Calculations on heavily doped GaSb (F-43m) with 3.12% substitution of Sb by Se ([Se] = 5.5×10²⁰ cm⁻³) (periodic doping, neutral charge state, lattice vectors held at pristine r2SCAN+rVV10 values, SOC off) with DFT-r2SCAN (remark: the same calculation in HSE06 missed its lab check; the mass is rough, as the band is strongly mixed; the sampled k-points may miss some valleys) yield an electron optical mass of 0.193 mₑ and a bare plasma energy of 1.98 eV.